[r2SCAN+rVV10] Pd3P2Se6S2 [No. 164]: nearest-neighbour P–S distance = 1.92 Å, nearest-neighbour P–Se distance = 2.28 Å, nearest-neighbour Pd–Se distance = 2.46 Å
[r2SCAN+rVV10] ZrCl4 (zirconium chloride) [No. 29]: nearest-neighbour Zr–Cl distance = 2.32 Å
[DFT (r2SCAN)] Fe3Co5 [P4/mmm]: closest Co–Co contact distance = 2.44 Å, nearest-neighbour Fe–Co distance = 2.45 Å
[DFT (r2SCAN)] Mg7Cu2Ga2 [No. 12]: nearest-neighbour Cu–Ga distance = 2.58 Å, nearest-neighbour Mg–Cu distance = 2.67 Å, nearest-neighbour Mg–Ga distance = 2.74 Å